Calculated properties

Compound; Symmetry; System; Functional; Remark; Result; lab value
rhombohedral ordered Na0.5Li0.5NbO3; R3; neutral Na-site vacancy, 40-atom supercell, referenced to the pure elements; PET-OMat-S (machine-learned potential); -; formation enthalpy 3.49 eV; -
tetragonal lanthanum dicarbide(001) surface; -; 6.6 Å slab; SevenNet-0 (machine-learned potential); -; E_surf 0.67 J/m2; -
rhombohedral ordered ZnSn0.5Ge0.5O3; R3; neutral antisite Ge on the Zn sublattice (site 2 of 2), 40-atom supercell, referenced to the pure elements; GGA-PBE; -; formation enthalpy 2.03 eV; -
cubic potassium antimonide(110) surface; -; 11.9 Å slab; GGA-PBEsol; -; conduction band minimum below the vacuum level 2.27 eV; K3Sb (cubic, Fm-3m): electron affinity = 0.9 eV (p-type)
tetragonal copper iron selenide; P-42m; neutral antisite Cu on the Fe sublattice, 32-atom supercell, referenced to the pure elements; PET-OMat-S (machine-learned potential); -; formation enthalpy -0.12 eV; -
BiSbSTe2; R3m; -; PBE+D3(BJ); without LO-TO splitting; ω_max(Γ) 205 cm^-1; -
monoclinic TaVSe5; Pm; -; PBE+D3(BJ); -; "length of lattice vector a 6.401 Å; b-axis lattice constant 3.762 Å; lattice constant c 8.476 Å; theoretical density 5.408 g cm⁻³; average nearest-neighbour interatomic distance 2.315 Å; mean bond length at the Ta site for 5-fold coordination 2.521 Å"; -
rhombohedral ordered Cd0.5Hg0.5Te(11-20) surface; R3m; 9.4 Å slab; HSE; -; computed electronic band gap 1.62 eV; -
Si3Ge3N8; Pm; -; PBE+D3(BJ); doubtful: it includes the strain energy of another functional's geometry; ΔH_mix relative to Si3N4 (P63/m) and Ge3N4 (P63/m) 14.99 meV/atom; -
D023 zirconium trialuminide; -; W dopant on a Zr site, x_W = 25%; GGA-PBEsol; -; DOS near E_F (about ±0.4 eV) 0.353 states/eV per atom; -
3C-silver(111) surface; -; 14.4 Å slab; r²SCAN; -; E_vac − E_F 4.39 eV; work function = 4.46 eV (single crystal, (111) face)
L12 ScIr3; Pm-3m; (111) surface, 9.0 Å film; r²SCAN; -; DOS near E_F (about ±0.2 eV) 0.931 states/eV per atom; -
orthorhombic ordered In0.5Ga0.25Al0.25As0.25P0.75; Pmm2; -; GGA-PBE; -; "theoretical density 4.241 g cm⁻³; average nearest-neighbour interatomic distance 2.459 Å; length of lattice vector a 4.091 Å; b-axis lattice constant 8.156 Å; lattice constant c 5.799 Å; mean bond length at the As site for 4-fold coordination 2.553 Å"; -
C40 niobium disilicide(0001) surface; P6_222; 6.6 Å slab; GGA-PBEsol; -; E_vac − E_F 4.13 eV; NbSi2 (P6222): work function = 4.34 eV
w-aluminum nitride(10-10) surface; -; 5.4 Å slab; GGA-PBE; -; ionization potential 5.65 eV; AlN (P63mc): ionisation energy = 9.5 eV (air-exposed epitaxial film, unchanged after sputter and anneal, synchrotron ARUPS)
monoclinic Mo3ReS5Te2Se; Pm; -; LDA; doubtful: it includes the strain energy of another functional's geometry; ΔH_mix relative to Mo3ReS5Se3 (Pm) and Mo3ReS5Te3 (Pm) -11.55 meV/atom; -
tetragonal Sr2NiTeO6; I4/m; Ca dopant on a Sr site, 1-in-10 replacement; r²SCAN+rVV10; not the ground state; "net μ_spin per cell 10 μB; maximum site-projected spin moment 1.668 μB"; -
trigonal Ge3Si2C; P3m1; Al dopant on a Ge site (site 2 of 3), x_Al = 8.33%; GFN1-xTB (tight binding); -; DOS near E_F (about ±0.4 eV) 0.226 states/eV per atom; -
SiGe7; Cm; -; r²SCAN; -; "theoretical density 4.969 g cm⁻³; average nearest-neighbour interatomic distance 2.427 Å; length of lattice vector a 14.82 Å; b-axis lattice constant 3.971 Å; lattice constant c 6.878 Å; conventional-cell β 117.6 deg"; -
tetragonal tungsten disilicide(101) surface; -; 14.8 Å slab; GGA-PBEsol; -; E_surf 2.41 J/m2; -
trigonal vanadium disulfide; P-3m1; two-dimensional crystal, layer count 1; LDA; -; E_vac − E_F 5.68 eV; -
cubic barium zirconate; -; In dopant on a Ba site, 1-in-7 replacement; LDA; doubtful; maximum site-projected spin moment 0.377 μB; -
rhombohedral LuInAl2O6; R3; -; MACE-MPA-0 (machine-learned potential); -; compression modulus 155 GPa; -
MgZn3O4; Amm2; (010) surface, 11.9 Å film; GGA-PBE; -; conduction band minimum below the vacuum level 5.82 eV; -